Calculated properties

HSE06 (partly with r2SCAN force constants) + T-matrix and Boltzmann transport gives an Al-for-C substitution in 3C-CSi (charge state +1, 2 unpaired electrons, free-carrier scattering neglected) (remark: the same calculation in r2SCAN missed its lab check on dopants that give free carriers; the defect's scattering is probably a little low; leaves out scattering by the defect's spin or reorientation; may not be converged in the phonon mesh; rough, as it's largely extrapolated to long waves; rough, as its electronic state depends on the k-points) a κ_lat(300 K) at a defect concentration of 1×10²¹ cm⁻³ of 74.2 W m-1 K-1.
r2SCAN + T-matrix and Boltzmann transport gives a Mg-for-Al substitution in wurtzite AlN (q = -1, defect density 1×10²⁰ cm⁻³, without phonon-carrier scattering) (remark: this method missed its lab check on dopants that give free carriers; the defect's scattering is probably a little low) a κ_lat perpendicular to c at 300 K of 286 W m-1 K-1 and a lattice thermal conductivity along the c axis at 300 K of 263 W m-1 K-1.
PBEsol (partly with r2SCAN force constants) + T-matrix and Boltzmann transport gives substitutional Au in diamond (C) (charge state 0, 3 unpaired spins) (remark: the same calculation in r2SCAN missed its lab check; leaves out scattering by the defect's spin or reorientation; rough, as it's largely extrapolated to long waves; from a small supercell, whose images affect the defect strongly) a κ_lat(300 K) at a defect concentration of 1×10²¹ cm⁻³ of 86.4 W m-1 K-1.